Computed values

Compound; Space group; System; Functional; Remark; Result
bixbyite In2O3; -; Mg_In–F_O complex, charge +1, spin 1/2, on the In site with 6 O at a mean 2.18 Å, about C1 symmetry, nucleus: In with 5 O at 2.08 to 2.19 Å, 2.57 Å from the atom with the most spin; r2SCAN on HSE06 geometries; -; "e²Qq/h of ¹¹⁵In 125 MHz; net unpaired spin inside the atomic Voronoi polyhedron -0.006 electrons"
InGaZnO4; P2/m; V_Zn center, Ga and Zn ordered in rows, charge +1, spin 1/2, about C1 symmetry, nucleus: In with 6 O at 2.09 to 2.37 Å, 2.37 Å from the atom with the most spin; hybrid DFT (HSE06); the state is in doubt; "e²Qq/h of ¹¹⁵In 208 MHz; EFG asymmetry (V_xx − V_yy)/V_zz 0.58; net unpaired spin inside the atomic Voronoi polyhedron 0.006 electrons; s-orbital spin population in the atom's PAW sphere -0.002 electrons; site-projected net spin of p character (PAW sphere) 0.002 electrons; d-projected spin magnetization within the atom's PAW sphere 0.006 electrons"